Simulation summary

rVV10 gives C1 Mo1 Se2 Ta1 [P3m1] a lowest optical phonon frequency at Γ (imaginary shown as negative) of 101.5 1/cm. Stillinger-Weber (force field) gives ordered Hg$_{0.5}$Zn$_{0.5}$Se [P$\bar{4}$m2] a lowest optical phonon frequency at Γ (imaginary shown as negative) of 81.30 1/cm.